Calculated properties

formula & space group & case & method & remark & result \\
\hline
C & Fd-3m & Cd on C's site, charge 0, spin 1, about C3v symmetry, nucleus: C with 4 C at 1.50 to 1.57 Å, 1.5 Å from the atom with the most spin, mean of 6 alike & r2SCAN on HSE06 geometries & - & net spin on the atom (in its Voronoi cell) 0.006 electrons \\
zinc-blende InP & F-43m & In on P's site, charge +3, spin 1/2, about Cs symmetry, nucleus: P with 4 In at 2.56 to 2.60 Å, 3.31 Å from the atom with the most spin, mean of 2 alike & HSE06 & this charge is never the stable one & net spin on the atom (in its Voronoi cell) 0.079 electrons; net s spin on the atom (in its PAW sphere) 0.006 electrons; net p spin on the atom (in its PAW sphere) 0.040 electrons; net d spin on the atom (in its PAW sphere) 0.001 electrons \\
diamond cubic Si & Fd$\bar{3}$m, No. 227 & Mg at an interstitial site, charge +1, spin 1/2, about Td symmetry, nucleus: Si with 4 Si at 2.34 to 2.35 Å, 4.84 Å from the atom with the most spin, mean of 4 alike & r2SCAN on HSE06 geometries & probably depends on the cell's size; sensitive to the k-mesh & net spin on the atom (in its Voronoi cell) 0.025 electrons \\
β-Ga2O3 & C2/m & Fe on Ga's site next to Mg on Ga's site, charge +1, spin 3/2, on the Ga site with 6 O at a mean 2.00 Å and the Ga site with 6 O at a mean 2.00 Å, about C1 symmetry, nucleus: Fe with 6 O at 1.75 to 1.98 Å, part of the defect and with the most spin & DD-PBE0 on HSE06 geometries & the ground state is unsure & net spin on the atom (in its Voronoi cell) 2.892 electrons \\
monoclinic ZrO2 & P21/c & Au on Zr's site, charge -2, spin 1/2, about C1 symmetry, nucleus: Zr with 7 O at 2.00 to 2.28 Å, 3.67 Å from the atom with the most spin & PBEsol on HSE06 geometries & - & net spin on the atom (in its Voronoi cell) 0.011 electrons \\
rutile SnO$_2$ & - & substitutional Ir impurity at the Sn site, charge +1, spin 1, about D2h symmetry, nucleus: Sn with 6 O at 2.06 to 2.12 Å, 3.73 Å from the atom with the most spin, mean of 4 alike & HSE06 & - & net spin on the atom (in its Voronoi cell) -0.001 electrons; net s spin on the atom (in its PAW sphere) -0.001 electrons; net p spin on the atom (in its PAW sphere) -0.001 electrons \\
wurtzite AlN & P63mc & Pt on Al's site, charge 0, spin 3/2, about C3v symmetry, nucleus: Pt with 4 N at 2.09 to 2.10 Å, part of the defect and with the most spin & HSE06 & - & net spin on the atom (in its Voronoi cell) 1.521 electrons; net s spin on the atom (in its PAW sphere) -0.004 electrons; net p spin on the atom (in its PAW sphere) 0.053 electrons; net d spin on the atom (in its PAW sphere) 1.248 electrons \\
monoclinic HfO$_2$ & P2$_1$/c, No. 14 & Sc–F complex (Sc$_{\mathrm{Hf}}$–F$_{\mathrm{O}}$), charge +1, spin 1/2, on the O site with 3 Hf at a mean 2.08 Å, about C1 symmetry, nucleus: Hf with 7 O at 2.04 to 2.23 Å, 2.17 Å from the atom with the most spin & r2SCAN on HSE06 geometries & - & net spin on the atom (in its Voronoi cell) -0.015 electrons \\